Zr2VMnGe2 [P-4m2] by DFT-PBEsol (remark: doubtful; without LO-TO splitting) -> ω_max(Γ) 324 cm⁻¹